| compound | symmetry | case | functional | remark | result |
|---|---|---|---|---|---|
| AuCuSn₂ intermetallic | No. 156 | - | HISS | - | average DOS within approximately ±0.4 eV of the Fermi level 0.278 states/eV per atom |
| CrMnO₄ (chromium manganese oxide) | No. 63 | - | TM | not the ground state | calculated E_gap (HOMO-LUMO) 0.000 eV |
| Zr2InAl | I4/mmm | (100) surface, 4.3 Å film | HSE06 hybrid DFT | - | average DOS within approximately ±0.2 eV of the Fermi level 1.256 states/eV per atom |
| CaPdAuGa2 | P4/nmm | (100) surface, 8.4 Å film | HISS | doubtful | average DOS within approximately ±0.2 eV of the Fermi level 0.485 states/eV per atom |
| In₄BiTe₃ (indium bismuth telluride) | No. 139 | neutral Te-site vacancy (V_Te) (site 2 of 2), 32-atom supercell | HISS | - | average DOS within approximately ±0.4 eV of the Fermi level 0.309 states/eV per atom |
| CoNiGe | P-62m | (10-10) surface, 17.1 Å film | r2SCAN meta-GGA | - | magnetization M 0.42 Bohr magnetons per atom |
| Mg₄Zn₃ intermetallic | No. 191 | In-on-Mg substitution (In_Mg) (14-fold site), on 1 of 24 sublattice sites | r²SCAN+D3(BJ)-ATM | - | substitutional energy 0.18 eV |
| RbSr₂O₆I | No. 148 | Te-on-I substitution (Te_I), on 1 of 4 sublattice sites | MACE-MPA-0 (machine-learned potential) | - | substitutional energy -1.99 eV |
| La₅Ru₂ intermetallic | No. 2 | Ir-on-Ru substitution (Ir_Ru), on 1 of 8 sublattice sites | optB88-vdW | doubtful: it includes the strain energy of another functional's geometry | substitutional energy -1.10 eV |
| (100) ordered PbSe₀.₇₅Te₀.₂₅ surface | No. 44 | 15.5-Å-thick slab | DFT-LDA | - | calculated band-gap energy 0.34 eV |
| MoFeRhNi intermetallic | No. 119 | - | DFT (PBEsol) | - | aggregate compressional wave velocity V_P 6.300 km s⁻¹; isotropic aggregate V_S 3.364 km s⁻¹; θ_D from the mean sound velocity 482.3 K |
| Ir₈In intermetallic | No. 139 | (100) facet, 8.2-Å-thick slab | HSE06 hybrid DFT | - | average DOS within approximately ±0.2 eV of the Fermi level 0.905 states/eV per atom |
| Sr2AgCu3As4 | P-4m2 | neutral Ag-on-Cu antisite (4-fold site), 30-atom cell | DFT (PBEsol) | - | average DOS within approximately ±0.4 eV of the Fermi level 0.327 states/eV per atom |
| AlB2-type TaB2 | P6/mmm | P substituting for B, 1 in 16 | rMS-RPBEl | - | average DOS within approximately ±0.4 eV of the Fermi level 0.342 states/eV per atom |
| HgZnS2 | Pna21 | (010) surface, 15.9 Å film | HISS | - | CBM depth below vacuum 4.20 eV |
| Pd7Au | Fm-3m | Pt substituting for Pd (next to 2 Au and 10 Pd), 1 in 28 | PET-OMat-S (machine-learned potential) | - | substitutional energy -0.04 eV |